We ran r²SCAN on HSE06 geometries on the (H(i) + Cl(O)) complex in baddeleyite (ZrO2) (charge -1, spin 1/2, on the O site with 3 Zr at a mean 2.09 Å, about C1 symmetry, nucleus: Zr with 7 O at 2.05 to 2.34 Å and 1 Cl at 3.28 Å, 4.02 Å from the atom with the most spin) (remark: not checked against measurements; the sign means little, as η is near 1) and found that its quadrupole coupling eQVzz/h of ⁹¹Zr is -28.0 MHz.